LaPtNiSn (space group No. 160) by r²SCAN → resistivity at 300 K 24.4 μΩ cm
cinnabar (HgS) (space group P3221), +0.75% shear strain between [0001] and [1-100] by HSE06+D3 → mean distance to the nearest neighbour 2.366 Å, shortest distance from S to its first shell of neighbours 2.365 Å, longest distance from S to its first shell of neighbours 2.366 Å